Simulation summary

Within HSE06 (partly with r²SCAN force constants) + T-matrix and Boltzmann transport, strontium substituting for silicon (SrSi) in zinc blende Ge₀.₅Si₀.₅ (ordered model, neutral, Sr relaxed off the site, like an interstitial beside a vacancy, 1e20 defects/cm³) (remark: the same calculation in r2SCAN missed its lab check; rough, as its electronic state depends on the k-points; the real, disordered material conducts heat much less well; rough, as an atom is too loosely held to be harmonic) is found to have a mean phonon relaxation rate due to defect scattering at 0.5 THz of 0.16 ns⁻¹, a mean phonon relaxation rate due to defect scattering at 1 THz of 72 ns⁻¹, a mean phonon relaxation rate due to defect scattering at 1.5 THz of 34 ns⁻¹, a mean phonon relaxation rate due to defect scattering at 2 THz of 88 ns⁻¹, a mean phonon relaxation rate due to defect scattering at 3 THz of 150 ns⁻¹ and a mean phonon relaxation rate due to defect scattering at 4 THz of 120 ns⁻¹. Within HSE06 ΔSCF on r²SCAN+rVV10 geometries, a C atom (in C11H20O2; bonded to 3 H and C; one of 6 alike) of reacted 2,2,6,6-tetramethyl-3,5-heptanedione (enol) (turned into C12H23O2 (with CH3 from the slab, on Si)) on amorphous SiO₂ surface at a coverage of 4.1 Si-CH₃ groups per nm² (coverage 0.34 per nm²) (remark: not checked against measurements; one small patch, and a learned potential made the glass; other products may be lower) is found to have a core-level C 1s binding-energy shift (relative to C bonded to 3 H and C in gaseous Hthd, a mean over 6 such atoms) of -1.10 eV. interstitial H near the interface of Al2O3 on 4H-SiC(0001) (4.6 Å into the amorphous Al2O3 from interface 2, the C face, (000-1), of 4H-SiC against Al2O3, bonded to 1 O at charge +1, bonded to 1 O at charge -1) was studied in HISS (remark: one site in one model; shallow levels aren't counted; includes a wider rearrangement of the stack; involves a charge that breaks a bond of the interface's own; the H stays a proton, with its electrons on the stack's own atoms; its depth differs with its charge), where its q(EF = E_VBM), 4H-SiC equals 1 e and its stable defect charge in the n-type limit (EF = E_CBM) of 4H-SiC equals -1 e. The carbon-hydrogen pair (Cᵢ–Hᵢ) in diamond (C) (net spin 0 μB at charge +1 and 1 μB at charge 0) was studied in DD-r²SCAN, where its offset ΔQ of the potential energy curve minima for charge states +1 and 0 equals 0.34 amu^½ Å and its largest shift in atomic position between the relaxed +1 and 0 charge states equals 0.03 Å. the P-O bond-breaking step in PSG wet etching by aqueous H₃PO₄ (cluster model PO(OH)₂-OPO(OH)₂) (3 further explicit waters, etchant at 1 mol/L, associative path) was studied in B3LYP-D4/C-PCM (remark: this method missed its lab check), where its ΔG(lower → upper point) at T = 25 °C using the barrier-determining pair from ωB97M-V equals 118.4 kJ mol⁻¹. Within r²SCAN molecular dynamics, the recoil ejection of SiCl from the surface of dimerized Si(100) (2×1) carrying 0.8 Cl atoms/nm² on former OH sites of an adlayer of one OH and one H per dimer, with all OH lined up on one side of the row (kick along the outward normal to the group SiCl as a whole, which has 3 Si-Si bonds to the surface and whose Si lies 2.10 Å below the highest atom, 1.18 nm² cell at 0 K, one trajectory after a recoil of 10.16 eV) is found to have an atomic-sphere magnetic moment of the SiCl group at t = 112.3 fs of 0.12 μB and an atomic-sphere magnetic moment of the SiCl group at t = 146.8 fs of 0.28 μB. Within ωB97M-V//ωB97X-D3(BJ), the gas-phase formation of Sn(CH₃CH₂O)Cl₃ and HCl from SnCl₄ and CH₃CH₂OH by protonolysis is found to have a heat of reaction ΔH at 298 K of 46.3 kJ mol⁻¹, a molar Gibbs energy change on reaction at 100 °C and a pressure of 1 bar of 49.0 kJ mol⁻¹, a molar Gibbs energy change on reaction at 200 °C and a pressure of 1 bar of 50.3 kJ mol⁻¹, a molar Gibbs energy change on reaction at 300 °C and a pressure of 1 bar of 51.5 kJ mol⁻¹ and a molar Gibbs energy change on reaction at 400 °C and a pressure of 1 bar of 52.7 kJ mol⁻¹. the surface step Ir(cyclo[C(CH₂)CHCHCHCH])* → Ir* + cyclo[C(CH₂)CHCHCHCH]* on O-precovered Ir(211) (3.7 O nm⁻²) (1.09 nm² cell) was studied in r²SCAN+rVV10//rev-vdW-DF2 (remark: this method puts whole depositions too far uphill), where its surface reaction energy ΔE, each adsorbate in its own cell equals 0.35 eV. Within r²SCAN, S substituting for Si at the coincidence interface of tetragonal MoSi2(110) with Si-terminated 3C-SiC(111) (substituting on the most compressed Si site, one solute atom per 0.71 nm², matched at 4:9 surface cells, rotated by 0.1°, SiC strained by -2% and -2.3%) (remark: not checked against measurements; an idealized interface, with no sites tried inside the SiC) is found to have a segregation energy relative to a substitutional site in bulk MoSi₂ (negative = favorable segregation) of -0.90 eV. The reaction Zr(OiPr)3* + iPrOH(g) → Zr(OiPr)4* + H* (on O) at a top Zr atom (originally bonded to 6 O) on uncovered monoclinic ZrO₂ (-111) (1.33 nm² cell) was studied in HSE06-D3(BJ)//r²SCAN+rVV10 (remark: not checked against measurements; a state may be metastable; crowded by its periodic images; the last uptake includes an O atom's return to its site), where its ΔE_rxn for the ligand-uptake step equals -0.90 eV. An ordered monolayer of the carboxylic acid C9H18O2 (R-COOH → RCOO* + H*, R = octyl, H* on a surface anion) on uncovered (0001) surface of the hexagonal phase of La₂O₃ was studied in rev-vdW-DF2 (remark: this kind of calculation missed its lab check; at one density or more, includes a rearrangement of the surface), where its optimal packing density among 2.99, 3.74 and 4.99 (lowest energy per molecule) equals 3.74 molecules/nm². Within HSE, the carbon-indium pair (CO–InHf) in monoclinic HfO₂ [P2₁/c] (charge 0, spin 1/2, on the O site with 3 Hf at a mean 2.08 Å, about C1 symmetry, nucleus: O with 4 Hf at 2.12 to 2.26 Å, 2.64 Å from the atom with the most spin) is found to have a net p-electron spin within the atom's projector augmented-wave sphere of 0.014 electrons. Within r²SCAN+rVV10, the band of the bend of OH bonded to two Al (mixed with the Al-O stretch of O bonded to two Al and Zn; the 3rd highest in wavenumber of 4 such; 4 modes per cell) at the reacting site after the step O-SiMe3* + ZnEt2 → O-ZnEt* + SiMe3Et (earlier: SiMe3(NMe2) binds at O-H and loses NMe2 as HNMe2) on hydroxylated α-Al₂O₃(0001) surface with 15.3 bridging OH groups per nm² (1.4 nm² cell) (remark: not checked against measurements; the product may have lower forms; less sure, as it couples to atoms that were held) is found to have an integrated IR absorption intensity per cell, polarised along the surface normal of 45 km/mol. Random substitution of silicon by indium in orthorhombic NiSi [Pnma] (12.0 per 100 lattice sites, or 24% of the Si sites) was studied in r²SCAN on PBEsol geometries (remark: a cell changed shape, which a film might not allow), where its DOS at EF equals 0.23 states/(eV atom). Within rev-vdW-DF2, CHOH adsorbed on Rh(111) precovered with 3.0 PF3 per nm² (1.01 nm² cell) (remark: this method missed its lab check on clean surfaces; an adsorbed state may be short-lived) is found to have a formation energy (gas-phase references: CH₄, H₂O, H₂) of 1.14 eV and an adsorption energy difference from the bare surface (positive if weaker) of -0.07 eV. H* on Si-terminated MnP-type RhSi(011), axes b < a < c, pre-covered by 18.9 F/nm² (1.58 nm² cell) was studied in rev-vdW-DF2 (remark: this method missed its lab check on clean surfaces; the surface itself rearranges; the layer rearranges into a lower form than its reference; an adsorbed state may be short-lived; may include a further rebuilding of the surface), where its formation energy w.r.t. H₂ gas equals 2.29 eV and its adsorption energy difference from the bare surface (positive if weaker) equals 2.58 eV. An O atom (bonded to 2 Ga and 1 Zn; 3.24 Å from the defect) at an O vacancy (charge 0; the missing O was bonded to 2 Ga and 1 Zn; nearest metals Ga at 1.4 Å, Ga at 1.5 Å, Zn at 2.1 Å, Zn at 3.1 Å and Ga at 3.1 Å) in a-Ga-Zn-O (cation ratio Ga:Zn = 2:1) was studied in r²SCAN (remark: such values missed their lab check; a learned potential made the glass), where its ¹⁷O NMR quadrupolar coupling parameter C_Q equals 5.22 MHz and its asymmetry parameter of the nuclear quadrupole interaction equals 0.78. a free-standing (001) film of 6 cation layers cut from brookite (Pbca) TiO2 (indexed on a 9.2 × 5.4 × 5.1 Å cell, with 1 × (3 O replaced by 2 N) on each face per 50 Å² cell) was studied in r²SCAN+rVV10 (remark: not checked against measurements), where its expansion (+) or contraction (−) of the 1–2 cation layer spacing relative to bulk (numbering starts at the outermost layer, both faces averaged) equals -8.8 %, its expansion (+) or contraction (−) of the 2–3 cation layer spacing relative to bulk (numbering starts at the outermost layer, both faces averaged) equals 2.1 % and its expansion (+) or contraction (−) of the 3–4 cation layer spacing relative to bulk (numbering starts at the outermost layer, both faces averaged) equals 0.1 %. Within r²SCAN, O_As substitutional defect in the As core of a pure-edge Lomer dislocation in cubic GaAs [F-43m] (Burgers vector 1/2⟨110⟩, line along ⟨110⟩, glide plane (001), core structure: 5/7 ring, one defect per 16.0 Å of line) (remark: not checked against measurements; the crystal between the cell's cores is strongly sheared) is found to have a (+1/-1) transition level above the bulk valence band maximum for the defect in bulk material of 0.72 eV. Within transition-state theory on r²SCAN+rVV10, the reaction In-O + NH3 → In-NH2 + H-O of one molecule with one In-O bond in glassy InGaZnO₄ (at one 2.14 Å bond picked as typical, with the attacked In bonded to 6 O, and the leaving O to 1 Ga and 2 In at angles of 120° and 131° to the bond) (remark: not checked against measurements; a learned potential made the glass; other bonds change too; the search is unsure in glasses with a metal; rough, as the saddle's unstable mode wasn't resolved; no tunnelling or back reaction) is found to have a log10 of the reaction rate constant k in s⁻¹ at 400 °C, starting from the molecular precursor state beside the bond of 10.3, a log10(r/s⁻¹) for the per-bond rate r at 400 °C and an equilibrium gas pressure of 1 bar of -11.6, a log10 of the reaction rate constant k in s⁻¹ at 900 °C, starting from the molecular precursor state beside the bond of 11.4 and a log10(r/s⁻¹) for the per-bond rate r at 900 °C and an equilibrium gas pressure of 1 bar of -4.8. Within LAK on r²SCAN geometries, an O atom (bonded to 2 Ga and 1 Zn; 3.73 Å from the defect) at interstitial H (charge -1; as a hydroxyl; nearest metals Ga at 2.4 Å, Ga at 2.4 Å, In at 2.8 Å, Ga at 2.9 Å and Ga at 3.0 Å) in amorphous InGaZnO_x (In/Ga/Zn molar ratio 1/2/1) (remark: such values missed their lab check; a learned potential made the glass; it may ionize in a larger cell; metals trap two of the electrons, and in HSE06 such forms are almost never as stable as charge +1; includes a lasting rearrangement of the glass) is found to have a ¹⁷O NMR quadrupolar coupling parameter C_Q of 4.83 MHz. a CH₃CH₂CH₂C surface species on tetragonal MoSi₂(110) with Mo and Si in the outermost layer was studied in rev-vdW-DF2, where its shortest interfacial C–Si bond, adsorbate C to surface Si equals 1.84 Å, its shortest interfacial C–Mo bond, adsorbate C to surface Mo equals 2.46 Å, its shortest interfacial H–Mo bond, adsorbate H to surface Mo equals 2.11 Å and its r_max(C–C), adsorbate-internal bonds equals 1.53 Å. Within PBEsol on rescaled r²SCAN geometries, a single Cl atom inserted into amorphous Ta₇₅Si₂₅ (in one cell, at the highest saddle of the easiest endless path, with nearby atoms Si 2.34, Ta 2.37, Ta 2.38, Ta 2.40, Ta 2.80 Å away, without zero-point energy) (remark: not checked against measurements; for H in metallic glasses such barriers are mostly above the measured ones; a learned potential made the glass) is found to have a permeation activation energy EP per atom with respect to Cl₂ gas of 2.89 eV. Within r²SCAN+rVV10, Zr on B's site in free-standing monolayer h-BN (remark: the electrons may not be bound; such values missed their lab check) is found to have a (-1/0) level relative to the valence band maximum of 4.83 eV and a charge-state transition energy E(0/-1) on the absolute vacuum scale of -1.21 eV. Within r²SCAN ΔSCF on r²SCAN+rVV10 geometries, a Cl atom (in Cl4MoO; bonded to Mo) of reacted MoOCl4 (split into Cl4Mo (on N and Ta) and O (on Ta)) on bare cubic TaN(100), distorted (coverage 0.65 per nm²) (remark: its lab check passed, but had no case like this; the thin slab distorts; the surface is metastable, as it has a lower form; the slab is probably too thin, so it may be 0.4 eV off; other products may be lower) is found to have a Cl 2p3/2 BE (vs. EF, one-point calibration to experiment) of 197.25 eV. The band of the bend of OH bonded to Al and Mo (mixed with the bend of NH bonded to three Al; one mode per cell) at the reacting site after the step O-H* + MoO2Cl2 → O-MoO2Cl* + HCl on AlN(10-10) passivated with one OH group on every outermost Al and one H atom on every outermost N (0.9 nm² cell) was studied in r²SCAN+rVV10 (remark: the product may have lower forms), where its portion of the band attributable to the stated motion equals 56 %. interstitial H in amorphous In-Ga oxide (In:Ga = 3:1) (180-atom sample no. 1) was studied in r²SCAN + transition-state theory (remark: a learned potential made the glass; the activation energy is too high, to judge by measurements), where its lg(D0 / cm² s⁻¹), charge state +1, Arrhenius fit over 100–400 °C equals -0.8. Within PBE0-D3(BJ)/SMD//B3LYP-D4, the aqueous cleavage of the Sn-O bond of SnF3-OSi(OH)3 (a cluster model of a silicate of Sn) by HCl (3 further explicit waters, etchant at 1 mol/L, its parts already together, a path on which the metal first binds the new group) (remark: this method missed its lab check; the metal has fewer neighbors than in many solids, so may react far more easily than its film; the metal may hold too few waters; ωB97M-V's barriers on metals are below measured ones; forms with a further bridge, which can be much lower, were left out) is found to have an overall free-energy barrier ΔG‡ (25 °C, largest climb from the reactants or any earlier minimum) of 53.9 kJ mol⁻¹ and a decadic logarithm of the Eyring–Polanyi rate per bond in s⁻¹ at 25 °C with the pre-formed etchant complex at 1 mol dm⁻³ of 3.3. The reaction Se-Se + HF → Se-F + H-Se of one molecule with one Se-Se bond in glassy As₂Se₃ (at the bond with the lowest transition state found) was studied in rev-vdW-DF2 on r²SCAN+rVV10 geometries (remark: barely checked against measurements; a learned potential made the glass; probably about 0.2 eV too low, to judge by coupled cluster on molecules; the attacked bond doesn't fully break; a higher saddle may lie on the way), where its reaction barrier measured from the molecule's most stable state beside the bond equals 1.64 eV. Within TASK on r²SCAN+rVV10 geometries, 2H-phase MoTe₂ (P63/mmc) with 6.25% substitution of I for Te (dopant density 1.6×10²¹ cm⁻³) (bulk layered crystal, periodic array of neutral dopants, at the undoped r2SCAN+rVV10 lattice, site symmetry 3m, no spin-orbit coupling) (remark: not checked against measurements; another form is close in energy, and other methods may prefer it; its carriers are neither clearly free nor bound) is found to have an undoped-host energy of the K conduction-band valley measured from the conduction band minimum of 0.027 eV, an energy depth of the K valence valley under the valence band edge, undoped host of 0.038 eV and a doping-induced change in the K valence valley depth beneath the valence band top of -0.145 eV. Rhenium substituting for aluminum (ReAl) in tetragonal Ru₂Al₃ [I4/mmm] (the lowest of the inequivalent sites, rich limits set by the pure elements or spontaneous vacancies, ignoring other compounds) was studied in r²SCAN (remark: not checked against measurements), where its Re impurity formation energy in the Ru-rich limit, referenced to bulk Re equals 0.46 eV and its Re impurity formation energy in the Al-rich limit, referenced to bulk Re equals 1.73 eV. Within GGA-PBEsol, perovskite BaZrO₃ with 1 Ba replaced by Mg in a supercell of 8 formula units (stress-free, space group Amm2, pseudocubic axes a ≤ b ≤ c, single domain at 0 K and fixed strain) (remark: the same calculation in r2SCAN+rVV10 missed its lab check; the cell is polar, so this may be a frozen ferroelectric's response) is found to have a lowest principal static dielectric constant of 33.2, an intermediate principal component of the diagonalized static dielectric tensor of 38.4 and a static dielectric constant κ along the highest-permittivity principal axis of 39.8.